DFT results

LiY(CN2)2 (Pbcn)
functional: DFT (r2SCAN)
remark: has imaginary modes
highest phonon frequency: 2253 cm-1

rock salt LaP
functional: r2SCAN+rVV10
remark: may be too low, without LO-TO splitting
highest phonon frequency: 296 cm-1

Sr2MgMoO6 (P21/c)
functional: DFT (r2SCAN)
highest phonon frequency: 821 cm-1
mean phonon frequency: 334 cm-1
Debye temperature of the mean phonon frequency: 640 K
widest phonon gap: 71 cm-1
zero point energy: 62.1 meV/atom
isochoric specific heat at 298 K: 0.500 J/(g K)

MgBeSn2P4 (I-4)
functional: DFT (r2SCAN)
highest phonon frequency: 532 cm-1
highest longitudinal phonon frequency at gamma: 532 cm-1
mean phonon frequency: 265 cm-1
Debye temperature of the mean phonon frequency: 508 K
widest phonon gap: 76 cm-1
zero point energy: 49.2 meV/atom

WMo3Te2S6 (P-6m2)
functional: r2SCAN+rVV10
remark: may be too low, without LO-TO splitting
highest phonon frequency: 457 cm-1

KSr4(BO3)3 (Ama2)
functional: DFT (r2SCAN)
highest phonon frequency: 1341 cm-1
highest longitudinal phonon frequency at gamma: 1341 cm-1
mean phonon frequency: 435 cm-1
Debye temperature of the mean phonon frequency: 835 K
widest phonon gap: 224 cm-1
zero point energy: 81.0 meV/atom

C8H8Br2CoN4 (I4122)
functional: r2SCAN+rVV10
highest phonon frequency: 3220 cm-1
mean phonon frequency: 1026 cm-1
Debye temperature of the mean phonon frequency: 1968 K
widest phonon gap: 1566 cm-1
zero point energy: 190.8 meV/atom
isochoric specific heat at 298 K: 0.640 J/(g K)

LiBr·H2O (Cmcm)
functional: DFT (r2SCAN)
highest phonon frequency: 3577 cm-1
highest longitudinal phonon frequency at gamma: 3577 cm-1
mean phonon frequency: 808 cm-1
Debye temperature of the mean phonon frequency: 1551 K
widest phonon gap: 1819 cm-1
zero point energy: 150.3 meV/atom

VAu4 (I4/m)
functional: DFT (r2SCAN)
highest phonon frequency: 198 cm-1
mean phonon frequency: 108 cm-1
Debye temperature of the mean phonon frequency: 208 K
widest phonon gap: 26 cm-1
zero point energy: 20.1 meV/atom
isochoric specific heat at 298 K: 0.145 J/(g K)

InWO4F (C2/m)
functional: DFT (r2SCAN)
highest phonon frequency: 1031 cm-1
highest longitudinal phonon frequency at gamma: 1029 cm-1

BiCrGeO6 (P42nm)
functional: r2SCAN+U
highest phonon frequency: 764 cm-1
mean phonon frequency: 393 cm-1
Debye temperature of the mean phonon frequency: 753 K
widest phonon gap: 80 cm-1
zero point energy: 73.0 meV/atom
isochoric specific heat at 298 K: 0.382 J/(g K)

InIrSe3 (C2/m)
functional: DFT (r2SCAN)
highest phonon frequency: 253 cm-1
highest longitudinal phonon frequency at gamma: 253 cm-1
mean phonon frequency: 155 cm-1
Debye temperature of the mean phonon frequency: 298 K
widest phonon gap: 0 cm-1
zero point energy: 28.8 meV/atom

Y3Ga3Cr2O12 (Ia-3d)
functional: r2SCAN+U
highest phonon frequency: 748 cm-1
mean phonon frequency: 376 cm-1
Debye temperature of the mean phonon frequency: 722 K
widest phonon gap: 0 cm-1
zero point energy: 70.0 meV/atom
isochoric specific heat at 298 K: 0.484 J/(g K)

ilmenite-type LiNbO3
functional: DFT (r2SCAN)
highest phonon frequency: 824 cm-1
highest longitudinal phonon frequency at gamma: 824 cm-1
mean phonon frequency: 369 cm-1
Debye temperature of the mean phonon frequency: 708 K
widest phonon gap: 0 cm-1
zero point energy: 68.6 meV/atom
lab value: LiNbO3 (R3c): Debye temperature 503 K

AgZn2GaS4 (I-42m)
functional: DFT (r2SCAN)
highest phonon frequency: 387 cm-1
highest longitudinal phonon frequency at gamma: 387 cm-1
mean phonon frequency: 204 cm-1
Debye temperature of the mean phonon frequency: 392 K
widest phonon gap: 39 cm-1
zero point energy: 38.0 meV/atom

ScPtSi (Pnma)
functional: DFT (r2SCAN)
highest phonon frequency: 388 cm-1
mean phonon frequency: 202 cm-1
Debye temperature of the mean phonon frequency: 387 K
widest phonon gap: 43 cm-1
zero point energy: 37.5 meV/atom
isochoric specific heat at 298 K: 0.254 J/(g K)

SrAu2Ge2 (I4/mmm)
functional: DFT (r2SCAN)
highest phonon frequency: 217 cm-1
mean phonon frequency: 104 cm-1
Debye temperature of the mean phonon frequency: 200 K
widest phonon gap: 40 cm-1
zero point energy: 19.4 meV/atom
isochoric specific heat at 298 K: 0.194 J/(g K)

Ni2GaSbO6 (R3)
functional: r2SCAN+U
highest phonon frequency: 716 cm-1
mean phonon frequency: 377 cm-1
Debye temperature of the mean phonon frequency: 724 K
widest phonon gap: 24 cm-1
zero point energy: 70.2 meV/atom
isochoric specific heat at 298 K: 0.462 J/(g K)

CaAl2Te4 (P4/nbm)
functional: r2SCAN+rVV10
highest phonon frequency: 373 cm-1
mean phonon frequency: 152 cm-1
Debye temperature of the mean phonon frequency: 292 K
widest phonon gap: 108 cm-1
zero point energy: 28.3 meV/atom
isochoric specific heat at 298 K: 0.272 J/(g K)

Sr3Al3TaSi2O14 (P321)
functional: DFT (r2SCAN)
highest phonon frequency: 1050 cm-1
highest longitudinal phonon frequency at gamma: 1050 cm-1
mean phonon frequency: 432 cm-1
Debye temperature of the mean phonon frequency: 829 K
widest phonon gap: 29 cm-1
zero point energy: 80.4 meV/atom

Al2CrO5 (C2/c)
functional: r2SCAN+U
highest phonon frequency: 842 cm-1
highest longitudinal phonon frequency at gamma: 837 cm-1
mean phonon frequency: 469 cm-1
Debye temperature of the mean phonon frequency: 900 K
widest phonon gap: 0 cm-1
zero point energy: 87.3 meV/atom

MnIn2Se2S2 (C2)
functional: r2SCAN+rVV10
highest phonon frequency: 329 cm-1
highest longitudinal phonon frequency at gamma: 326 cm-1
mean phonon frequency: 169 cm-1
Debye temperature of the mean phonon frequency: 323 K
widest phonon gap: 41 cm-1
zero point energy: 31.3 meV/atom

Sm2MnGa6 (Fm-3m)
functional: DFT (r2SCAN)
highest phonon frequency: 271 cm-1
mean phonon frequency: 147 cm-1
Debye temperature of the mean phonon frequency: 282 K
widest phonon gap: 15 cm-1
zero point energy: 27.3 meV/atom
isochoric specific heat at 298 K: 0.277 J/(g K)

Ba5Sb2O2 (P4/mmm)
functional: r2SCAN+rVV10
highest phonon frequency: 359 cm-1
mean phonon frequency: 119 cm-1
Debye temperature of the mean phonon frequency: 228 K
widest phonon gap: 20 cm-1
zero point energy: 22.1 meV/atom
isochoric specific heat at 298 K: 0.224 J/(g K)

InSb2S4Cl (C2/m)
functional: r2SCAN+rVV10
highest phonon frequency: 349 cm-1
highest longitudinal phonon frequency at gamma: 347 cm-1
mean phonon frequency: 175 cm-1
Debye temperature of the mean phonon frequency: 335 K
widest phonon gap: 0 cm-1
zero point energy: 32.5 meV/atom

Ni(VO)2(PO4)2 (P21/c)
functional: r2SCAN+U
highest phonon frequency: 1198 cm-1
highest longitudinal phonon frequency at gamma: 1198 cm-1
mean phonon frequency: 487 cm-1
Debye temperature of the mean phonon frequency: 933 K
widest phonon gap: 132 cm-1
zero point energy: 90.5 meV/atom

Zr2RuPtSb2 (I-42d)
functional: DFT (r2SCAN)
highest phonon frequency: 256 cm-1
highest longitudinal phonon frequency at gamma: 252 cm-1
mean phonon frequency: 160 cm-1
Debye temperature of the mean phonon frequency: 307 K
widest phonon gap: 0 cm-1
zero point energy: 29.8 meV/atom

Cr2(PO4)(P2O7) (C2/c)
functional: r2SCAN+U
remark: may be too low, without LO-TO splitting
highest phonon frequency: 1143 cm-1

Al(SO4)F (C2/c)
functional: DFT (r2SCAN)
highest phonon frequency: 1305 cm-1
highest longitudinal phonon frequency at gamma: 1305 cm-1
mean phonon frequency: 534 cm-1
Debye temperature of the mean phonon frequency: 1025 K
widest phonon gap: 356 cm-1
zero point energy: 99.4 meV/atom

M-YNbO4
functional: DFT (r2SCAN)
highest phonon frequency: 844 cm-1
highest longitudinal phonon frequency at gamma: 844 cm-1
mean phonon frequency: 368 cm-1
Debye temperature of the mean phonon frequency: 707 K
widest phonon gap: 41 cm-1
zero point energy: 68.5 meV/atom

beta-Nb2C (P-31m)
functional: DFT (r2SCAN)
highest phonon frequency: 666 cm-1
mean phonon frequency: 331 cm-1
Debye temperature of the mean phonon frequency: 635 K
widest phonon gap: 238 cm-1
zero point energy: 61.6 meV/atom
isochoric specific heat at 298 K: 0.298 J/(g K)
lab value: Nb2C (phase not stated): Debye temperature 411 K

Sr-åkermanite (Sr2MgSi2O7) (P-421m)
functional: DFT (r2SCAN)
highest phonon frequency: 1076 cm-1
highest longitudinal phonon frequency at gamma: 1076 cm-1
mean phonon frequency: 431 cm-1
Debye temperature of the mean phonon frequency: 827 K
widest phonon gap: 172 cm-1
zero point energy: 80.1 meV/atom